HSE06 gives the point defect Al_B in hexagonal BN (at the measured lattice, charge -1, spin 1/2, about Cs symmetry, nucleus: B with 3 N at 1.49 to 1.50 Å, with the most spin) (remark: this charge is never the stable one) a CQ(¹¹B) of 1.44 MHz, an electric field gradient asymmetry parameter of 0.20, a N↑ − N↓ in the atom's Voronoi cell of 0.329 electrons, a s-orbital spin population in the atom's PAW sphere of 0.016 electrons and an atomic p spin population ρp (PAW sphere) of 0.139 electrons.